B2GP-PLYP-D3(BJ)//ωB97X-D3(BJ) gives the gas-phase dissociative electron attachment e⁻ + SMe → H2CS⁻ + H (parent molecule: methanethiyl radical) (remark: not checked against measurements) a thermochemical reaction threshold ΔE(0 K) of 1.70 eV.
PBE0-D3(BJ)//ωB97X-D3(BJ) predicts that the gas-phase dissociative ionization e⁻ + guan → (CH3)2CHNC(N(CH3)2)NC(CH3)2 + H⁺ + 2 e⁻ (parent molecule: the neutral radical of the N,N'-diisopropyl-2-dimethylamidoguanidinato ligand) (remark: not checked against measurements) has a thermochemical reaction threshold ΔE(0 K) of 14.79 eV.
r²SCAN-D4//ωB97X-D3(BJ) gives the electron-attachment-induced cleavage of vapor-phase RhF(CO)₂ into neutral Rh(CO)₂ and the atomic fluorine anion (remark: not checked against measurements) a thermochemical reaction threshold ΔE(0 K) of 1.29 eV.
B2GP-PLYP-D3(BJ)//ωB97X-D3(BJ) predicts that the gas-phase dissociative ionization e⁻ + GaCl2(OiPr) → GaCl2⁺ + OiPr + 2 e⁻ (remark: not checked against measurements) has a thermochemical reaction threshold ΔE(0 K) of 11.95 eV.
ωB97M-V//ωB97X-D3(BJ) gives ion-pair production in the gas phase (e + Nb(OH)₂ → Nb(OH)⁺ + OH⁻ + e) (remark: not checked against measurements) a thermochemical reaction threshold ΔE(0 K) of 10.28 eV.
r²SCAN-D4//ωB97X-D3(BJ) predicts that the gas-phase dissociative electron attachment e⁻ + HfEt(NMe2) → HfEt⁻ + NMe2 (remark: not checked against measurements; the spin-orbit correction may lower a closed shell slightly too much) has a thermochemical reaction threshold ΔE(0 K) of 3.61 eV.
ωB97M-V//ωB97X-D3(BJ) gives the gas-phase dissociative ionization e⁻ + GaCl2(NSi2H6) → GaCl(NSi2H6) + Cl⁺ + 2 e⁻ (remark: not checked against measurements) a thermochemical reaction threshold ΔE(0 K) of 17.25 eV.
CCSD(T)//ωB97X-D3(BJ) predicts that the gas-phase dissociative ionization e⁻ + GaMe(O2CH) → Ga(O2CH)⁺ + CH3 + 2 e⁻ (remark: not checked against measurements) has a thermochemical reaction threshold ΔE(0 K) of 10.38 eV.
PBE0-D3(BJ)//ωB97X-D3(BJ) gives the gas-phase dissociative ionization e⁻ + InMe(NiPr2) → InMe + NiPr2⁺ (rearranged) + 2 e⁻ (remark: not checked against measurements) a thermochemical reaction threshold ΔE(0 K) of 6.17 eV.
B2GP-PLYP-D3(BJ)//ωB97X-D3(BJ) predicts that the gas-phase dissociative electron attachment e⁻ + PdMe → Pd + CH3⁻ (remark: not checked against measurements) has a thermochemical reaction threshold ΔE(0 K) of 1.84 eV.
B2GP-PLYP-D3(BJ)//ωB97X-D3(BJ) gives the gas-phase dissociative ionization e⁻ + GeCl2(SMe2) → GeCl(SMe2)⁺ + Cl + 2 e⁻ (remark: not checked against measurements) a thermochemical reaction threshold ΔE(0 K) of 10.24 eV.
r²SCAN-D4//ωB97X-D3(BJ) gives the gas-phase ion-pair formation e⁻ + GeH2 → GeH⁺ + H⁻ + e⁻ (remark: not checked against measurements) a thermochemical reaction threshold ΔE(0 K) of 10.16 eV.